First-principles data

[PET-OMat-S (machine-learned potential)] Fe5Pt2PdNi2(110) slab in Pmmm, No. 47, 8.5 Å film: surface energy = 1.8 J/m²